First-principles data

According to r2SCAN+D3(BJ)-ATM+SOC, Al4 Mo1 (I4/m, no. 87) has a theoretical band gap of 0.00 eV. According to DD-RSH-CAM, Cl4 F2 K2 S1 (I4/mmm, no. 139) (constrained to the K₂SeF₂Cl₄ lattice) has a theoretical band gap of 4.31 eV. At the rVV10 level, H1 I2 Sc1 (R3m, no. 160) ([11̄00], [0001] shear strain component = +4.5%) shows a theoretical band gap of 1.87 eV. According to B3LYP, rutile titanium dioxide has a theoretical band gap of 3.59 eV. As measured, TiO2 (P42/mnm) has a band gap of 2.9 eV (rutile, indirect). According to HSEsol, Ga2 Se6 Zn3 (R3, no. 146) ((101̄0) biaxial strain, ε = +2%) has a theoretical band gap of 2.02 eV. At the HSE06+D3 level, CS2 (Cmce) (+4.5% biaxial strain in the (010) plane, other dimensions held) shows a theoretical band gap of 4.45 eV. At the HSE06 level, Cd2 O3 Te2 Zn3 (P1, no. 1) (constrained to the Mg₂Zn₃Te₂O₃ lattice) shows a theoretical band gap of 0.90 eV. At the PBEsol level, Cd1 Se3 Zn2 (Cmc2₁, no. 36) shows a theoretical band gap of 0.96 eV.